{"compound": "GaAlN2", "space_group": "P3m1", "method": "G₀W₀@r2SCAN (with r2SCAN's spin-orbit coupling added)", "calculated least direct gap by G0W0 with spin-orbit coupling [eV]": 4.68, "calculated excess of the least direct gap over the band gap by G0W0 with spin-orbit coupling [eV]": 0.00}
{"compound": "BaSrZr2O6", "space_group": "No. 65", "method": "G₀W₀@r2SCAN (with r2SCAN's spin-orbit coupling added)", "calculated least direct gap by G0W0 with spin-orbit coupling [eV]": 5.51, "calculated excess of the least direct gap over the band gap by G0W0 with spin-orbit coupling [eV]": 0.28}
{"compound": "Zn2SiO4-III", "method": "G₀W₀@r2SCAN (with r2SCAN's spin-orbit coupling added)", "calculated least direct gap by G0W0 with spin-orbit coupling [eV]": 5.76, "calculated excess of the least direct gap over the band gap by G0W0 with spin-orbit coupling [eV]": 0.00}
{"compound": "Al5As3S3", "space_group": "No. 8", "method": "G₀W₀@r2SCAN (with r2SCAN's spin-orbit coupling added)", "calculated least direct gap by G0W0 with spin-orbit coupling [eV]": 3.16, "calculated excess of the least direct gap over the band gap by G0W0 with spin-orbit coupling [eV]": 0.33}
{"compound": "GaAl4Sb5", "space_group": "No. 44", "method": "G₀W₀@r2SCAN (with r2SCAN's spin-orbit coupling added)", "calculated least direct gap by G0W0 with spin-orbit coupling [eV]": 1.76, "calculated excess of the least direct gap over the band gap by G0W0 with spin-orbit coupling [eV]": 0.20}
{"compound": "SrCaPb", "space_group": "No. 62", "method": "G₀W₀@r2SCAN (with r2SCAN's spin-orbit coupling added)", "calculated least direct gap by G0W0 with spin-orbit coupling [eV]": 0.61, "calculated excess of the least direct gap over the band gap by G0W0 with spin-orbit coupling [eV]": 0.00}
{"compound": "AlSe", "space_group": "No. 187", "method": "G₀W₀@r2SCAN (with r2SCAN's spin-orbit coupling added)", "calculated least direct gap by G0W0 with spin-orbit coupling [eV]": 3.46, "calculated excess of the least direct gap over the band gap by G0W0 with spin-orbit coupling [eV]": 0.97}
{"compound": "AgZnGaTe3", "space_group": "No. 20", "method": "G₀W₀@r2SCAN (with r2SCAN's spin-orbit coupling added)", "calculated least direct gap by G0W0 with spin-orbit coupling [eV]": 1.35, "calculated excess of the least direct gap over the band gap by G0W0 with spin-orbit coupling [eV]": 0.00}
{"compound": "Bi2MgO4", "space_group": "No. 12", "method": "G₀W₀@r2SCAN (with r2SCAN's spin-orbit coupling added)", "calculated least direct gap by G0W0 with spin-orbit coupling [eV]": 4.01, "calculated excess of the least direct gap over the band gap by G0W0 with spin-orbit coupling [eV]": 0.50}
{"compound": "defect chalcopyrite CdAl2Te4", "method": "G₀W₀@r2SCAN (with r2SCAN's spin-orbit coupling added)", "calculated least direct gap by G0W0 with spin-orbit coupling [eV]": 2.74, "calculated excess of the least direct gap over the band gap by G0W0 with spin-orbit coupling [eV]": 0.00}
{"compound": "alpha-quartz GeO2", "space_group": "No. 152", "method": "G₀W₀@r2SCAN (with r2SCAN's spin-orbit coupling added)", "calculated least direct gap by G0W0 with spin-orbit coupling [eV]": 6.88, "calculated excess of the least direct gap over the band gap by G0W0 with spin-orbit coupling [eV]": 0.09}
{"compound": "ZnAs", "space_group": "Pbca", "method": "G₀W₀@r2SCAN (with r2SCAN's spin-orbit coupling added)", "calculated least direct gap by G0W0 with spin-orbit coupling [eV]": 1.32, "calculated excess of the least direct gap over the band gap by G0W0 with spin-orbit coupling [eV]": 0.45}
{"compound": "wurtzite GaP", "space_group": "No. 186", "method": "G₀W₀@r2SCAN (with r2SCAN's spin-orbit coupling added)", "calculated least direct gap by G0W0 with spin-orbit coupling [eV]": 2.31, "calculated excess of the least direct gap over the band gap by G0W0 with spin-orbit coupling [eV]": 0.00}
{"compound": "CsScO2", "space_group": "No. 227", "method": "G₀W₀@r2SCAN (with r2SCAN's spin-orbit coupling added)", "calculated least direct gap by G0W0 with spin-orbit coupling [eV]": 5.23, "calculated excess of the least direct gap over the band gap by G0W0 with spin-orbit coupling [eV]": 0.00}
{"compound": "GaS", "space_group": "No. 160", "method": "G₀W₀@r2SCAN (with r2SCAN's spin-orbit coupling added)", "calculated least direct gap by G0W0 with spin-orbit coupling [eV]": 3.05, "calculated excess of the least direct gap over the band gap by G0W0 with spin-orbit coupling [eV]": 0.50}
{"compound": "Sr4Ti3O10", "space_group": "I4/mmm", "method": "G₀W₀@r2SCAN (with r2SCAN's spin-orbit coupling added)", "calculated least direct gap by G0W0 with spin-orbit coupling [eV]": 4.09, "calculated excess of the least direct gap over the band gap by G0W0 with spin-orbit coupling [eV]": 0.38}